Calculated properties

According to r2SCAN+rVV10, tantalum at the aluminum position in rhombohedral LaAlO3 (1-in-8 replacement) (remark: doubtful: differences from other cells or methods may come from unequal k-meshes, smearings or other settings) has a largest single-site spin moment (m_max) of 0.669 μ_B.